Relaxed structures from a DFT study of B at the Σ19 (116)[1-10] symmetric tilt grain boundary in bcc W

They can include metastable forms and reference structures, such as a clean host or a free molecule. Learned potentials proposed many of the starting structures, and made any amorphous part.

A bicrystal and its third vector (BW100), relaxed in r2SCAN:
101
Lattice="4.4816 6.9066 0.0096 -4.4816 6.9066 0.0096 0 0.0368 26.405" pbc="T T T"
W -1.12 4.725 0.9
W -1.121 11.632 0.919
W -3.361 7.045 1.141
W 1.12 7.048 1.13
W -1.119 2.178 1.657
W -1.122 9.085 1.676
W 1.12 4.358 2.308
W 1.12 11.262 2.306
W -1.121 6.606 2.738
W 3.361 6.606 2.748
W 1.12 1.852 3.233
W 1.12 8.758 3.233
W -1.121 4.014 3.814
W -1.12 10.921 3.833
W -3.361 6.221 4.272
W 1.12 6.222 4.283
W -1.121 8.397 4.815
W 3.361 8.397 4.805
W 1.12 3.672 5.324
W 1.12 10.578 5.324
W -1.12 5.852 5.829
W 3.361 5.852 5.838
W -3.361 8.036 6.349
W 1.12 8.039 6.34
W -1.12 3.314 6.855
W -1.121 10.22 6.874
W -3.361 5.498 7.374
W 1.12 5.496 7.379
W -1.119 7.671 7.897
W 3.36 7.671 7.888
W 1.12 2.957 8.374
W 1.12 9.871 8.377
W -1.128 5.134 8.936
W -1.113 12.04 8.955
W -3.361 7.295 9.441
W 1.12 7.305 9.426
W -1.121 2.614 9.875
W -1.12 9.521 9.894
W 1.12 4.797 10.471
W 1.12 11.697 10.535
W -1.123 6.894 10.97
W 3.364 6.894 10.98
W 1.12 2.266 11.341
W 1.12 9.157 11.327
W -1.137 4.45 12.23
W -1.104 11.356 12.249
W -1.153 1.863 12.723
B 1.12 4.222 12.692
W -3.361 6.646 12.72
W 1.12 6.585 12.731
W -1.088 8.77 12.742
W 1.12 2.289 14.082
W 1.12 9.168 14.103
W -1.127 6.835 14.373
W 3.368 6.835 14.382
W 1.12 4.811 14.905
W 1.12 11.709 14.874
W -1.117 2.621 15.504
W -1.124 9.528 15.524
W -3.361 7.272 15.975
W 1.12 7.302 15.973
W -1.124 5.127 16.45
W -1.118 12.034 16.469
W 1.12 2.958 17.031
W 1.12 9.878 17.029
W -1.12 7.67 17.511
W 3.36 7.67 17.501
W -3.361 5.498 18.012
W 1.12 5.495 18.028
W -1.121 3.312 18.531
W -1.12 10.219 18.551
W -3.361 8.039 19.063
W 1.12 8.041 19.054
W -1.121 5.855 19.552
W 3.361 5.855 19.561
W 1.12 3.67 20.077
W 1.12 10.576 20.08
W -1.121 8.396 20.613
W 3.361 8.396 20.604
W -3.361 6.217 21.094
W 1.12 6.218 21.104
W -1.121 4.022 21.585
W -1.12 10.929 21.604
W 1.12 1.85 22.158
W 1.12 8.757 22.157
W -1.121 6.593 22.643
W 3.361 6.593 22.653
W 1.12 4.374 23.096
W 1.12 11.28 23.098
W -1.12 2.204 23.739
W -1.121 9.111 23.758
W -3.361 6.992 24.204
W 1.12 6.992 24.194
W -1.12 4.734 24.545
W -1.121 11.64 24.564
W 1.12 2.505 25.395
W 1.12 9.413 25.393
W 1.12 5.098 25.948
W -1.121 7.289 25.944
W 3.361 7.289 25.935
W 1.12 12.005 25.949

A bicrystal and its third vector (W100), relaxed in r2SCAN:
100
Lattice="4.4816 6.9066 0 -4.4816 6.9066 0 0 0 26.3733" pbc="T T T"
W -1.12 4.727 0.91
W -1.12 11.634 0.91
W -3.361 7.047 1.129
W 1.12 7.047 1.129
W -1.12 2.179 1.662
W -1.12 9.086 1.662
W 1.12 4.358 2.307
W 1.12 11.264 2.307
W -1.12 6.607 2.748
W 3.361 6.607 2.748
W 1.12 1.852 3.233
W 1.12 8.758 3.233
W -1.12 4.014 3.824
W -1.12 10.921 3.824
W -3.361 6.222 4.283
W 1.12 6.222 4.283
W -1.12 8.398 4.804
W 3.361 8.398 4.804
W 1.12 3.673 5.326
W 1.12 10.579 5.326
W -1.12 5.853 5.837
W 3.361 5.853 5.837
W -3.361 8.036 6.342
W 1.12 8.036 6.342
W -1.12 3.313 6.863
W -1.12 10.22 6.863
W -3.361 5.494 7.386
W 1.12 5.494 7.386
W -1.12 7.673 7.886
W 3.361 7.673 7.886
W 1.12 2.961 8.376
W 1.12 9.867 8.376
W -1.12 5.134 8.94
W -1.12 12.041 8.94
W -3.361 7.297 9.434
W 1.12 7.297 9.434
W -1.12 2.61 9.878
W -1.12 9.517 9.878
W 1.12 4.78 10.53
W 1.12 11.686 10.53
W -1.12 6.899 10.976
W 3.361 6.899 10.976
W 1.12 2.251 11.336
W 1.12 9.158 11.336
W -1.12 4.479 12.176
W -1.12 11.385 12.176
W -1.12 1.886 12.731
W -3.361 6.599 12.717
W 1.12 6.599 12.717
W -1.12 8.793 12.731
W 1.12 2.179 14.097
W 1.12 9.086 14.097
W -1.12 6.767 14.316
W 3.361 6.767 14.316
W 1.12 4.727 14.849
W 1.12 11.634 14.849
W -1.12 2.549 15.494
W -1.12 9.456 15.494
W -3.361 7.206 15.935
W 1.12 7.206 15.935
W -1.12 5.055 16.42
W -1.12 11.962 16.42
W 1.12 2.893 17.01
W 1.12 9.799 17.01
W -1.12 7.591 17.47
W 3.361 7.591 17.47
W -3.361 5.416 17.991
W 1.12 5.416 17.991
W -1.12 3.234 18.512
W -1.12 10.141 18.512
W -3.361 7.96 19.023
W 1.12 7.96 19.023
W -1.12 5.778 19.528
W 3.361 5.778 19.528
W 1.12 3.593 20.049
W 1.12 10.5 20.049
W -1.12 8.319 20.573
W 3.361 8.319 20.573
W -3.361 6.14 21.072
W 1.12 6.14 21.072
W -1.12 3.946 21.562
W -1.12 10.853 21.562
W 1.12 1.773 22.126
W 1.12 8.679 22.126
W -1.12 6.516 22.62
W 3.361 6.516 22.62
W 1.12 4.297 23.065
W 1.12 11.203 23.065
W -1.12 2.127 23.717
W -1.12 9.034 23.717
W -3.361 6.915 24.163
W 1.12 6.915 24.163
W -1.12 4.656 24.523
W -1.12 11.562 24.523
W 1.12 2.428 25.362
W 1.12 9.335 25.362
W 1.12 5.021 25.918
W -1.12 7.214 25.903
W 3.361 7.214 25.903
W 1.12 11.927 25.918

A bicrystal and its third vector (BW50), relaxed in r2SCAN:
51
Lattice="4.4816 0 0 0 6.9066 0.0105 -0.0001 0.0402 26.4364" pbc="T T T"
W 3.362 4.721 0.907
W 1.121 0.138 1.13
W 3.362 2.176 1.668
W 1.121 4.357 2.303
W 3.362 6.603 2.747
W 1.121 1.85 3.231
W 3.362 4.015 3.822
W 1.121 6.222 4.28
W 3.362 1.489 4.803
W 1.121 3.67 5.321
W 3.362 5.851 5.837
W 1.121 1.131 6.336
W 3.362 3.312 6.865
W 1.121 5.495 7.375
W 3.362 0.761 7.888
W 1.121 2.956 8.377
W 3.362 5.129 8.942
W 1.121 0.396 9.424
W 3.362 2.619 9.897
W 1.121 4.803 10.477
W 3.362 6.875 10.979
W 1.121 2.26 11.343
W 3.362 4.428 12.292
W 3.361 1.816 12.74
B 1.121 4.217 12.707
W 1.121 6.587 12.742
W 1.12 2.283 14.095
W 3.361 6.843 14.434
W 1.12 4.805 14.923
W 3.361 2.618 15.537
W 1.12 0.383 16.004
W 3.361 5.128 16.494
W 1.12 2.963 17.053
W 3.361 0.768 17.532
W 1.12 5.506 18.054
W 3.361 3.32 18.57
W 1.12 1.141 19.084
W 3.361 5.861 19.591
W 1.12 3.676 20.107
W 3.361 1.497 20.634
W 1.12 6.225 21.134
W 3.361 4.031 21.626
W 1.12 1.858 22.186
W 3.361 6.602 22.682
W 1.12 4.382 23.128
W 3.361 2.214 23.781
W 1.12 0.095 24.223
W 3.361 4.744 24.585
W 1.12 2.512 25.423
W 3.361 0.392 25.97
W 1.12 5.11 25.976

A bicrystal and its third vector (W50), relaxed in r2SCAN:
{"group": "Pmn2_1", "cell": {"a": 4.482, "b": 6.907, "c": 26.374}, "sites": [["W", "2a", 0, 0.0011, 0.9162], ["W", "2a", 0, 0.0204, 0.0428], ["W", "2a", 0, 0.0433, 0.6042], ["W", "2a", 0, 0.0567, 0.3576], ["W", "2a", 0, 0.1525, 0.7213], ["W", "2a", 0, 0.1636, 0.2404], ["W", "2a", 0, 0.2565, 0.8389], ["W", "2a", 0, 0.2682, 0.1226], ["W", "2a", 0, 0.3156, 0.5345], ["W", "2a", 0, 0.326, 0.4299], ["W", "2a", 0, 0.3511, 0.9616], ["W", "2a", 0, 0.4186, 0.645], ["W", "2a", 0, 0.4287, 0.3176], ["W", "2a", 0, 0.5202, 0.7602], ["W", "2a", 0, 0.5318, 0.2019], ["W", "2a", 0, 0.622, 0.8746], ["W", "2a", 0, 0.6309, 0.0875], ["W", "2a", 0, 0.6847, 0.5631], ["W", "2a", 0, 0.6921, 0.3993], ["W", "2a", 0, 0.7273, 0.9827], ["W", "2a", 0, 0.784, 0.6822], ["W", "2a", 0, 0.7956, 0.2801], ["W", "2a", 0, 0.889, 0.799], ["W", "2a", 0, 0.9012, 0.1624], ["W", "2a", 0, 0.9555, 0.4823]]}
